{"formula": "HF-modified H-Si(111) (originally one H on each top Si, 0.9 HF/nm² added)", "case": "recoil ejection of F from the surface, one trajectory with 6.616 eV imparted along the outward normal to the topmost atom, F, held to the surface by 1 F-Si bond, 1.15 nm² surface cell at 0 K", "xc": "r2SCAN molecular dynamics", "gain in potential energy (at 6.88 fs) [eV]": 1.59, "gain in potential energy (at 15.16 fs) [eV]": 3.24, "gain in potential energy (at 24.16 fs) [eV]": 4.27, "gain in potential energy (at 36.16 fs) [eV]": 4.98, "gain in potential energy (at 51.16 fs) [eV]": 5.46, "gain in potential energy (at 67.66 fs) [eV]": 5.64}
{"formula": "clean (111)-oriented platinum surface", "case": "one impact of a neutral 6.8 eV Xe atom, θi = 30° from the normal, impact parameters b1 = 1.27 Å and b2 = 1.59 Å (both top-layer Pt), Ts = 0 K, depth = 0 at the topmost host atom, negative above", "xc": "r2SCAN molecular dynamics", "remark": "one trajectory, not a mean", "gain in potential energy (at 378.9 fs) [eV]": 1.10}
{"formula": "clean (100)-oriented tungsten surface", "case": "one impact of a neutral 15 eV He atom, normally incident, aimed 1.08 Å from a top-layer W atom and 1.44 Å from one 1.5 Å deep, substrate temperature 0 K, depths relative to the highest substrate atom, negative above it", "xc": "r2SCAN molecular dynamics", "remark": "one trajectory, not a mean", "gain in potential energy (at 87.8 fs) [eV]": 1.63}
{"formula": "amorphous SiO₂ (1.4 free OH nm⁻²)", "case": "recoil ejection of OH from the surface, single 8.042 eV recoil event, entire OH fragment knocked perpendicularly away from the surface, initially held by 1 O–Si bond with its O atom 0.11 Å lower than the highest atom, lateral cell area 1.45 nm², 0 K", "xc": "r2SCAN molecular dynamics", "remark": "a learned potential made the glass", "gain in potential energy (at 5.78 fs) [eV]": 1.22, "gain in potential energy (at 12.34 fs) [eV]": 2.95, "gain in potential energy (at 20.22 fs) [eV]": 4.36, "gain in potential energy (at 29.21 fs) [eV]": 5.26, "gain in potential energy (at 44.21 fs) [eV]": 5.85, "gain in potential energy (at 65.21 fs) [eV]": 6.55}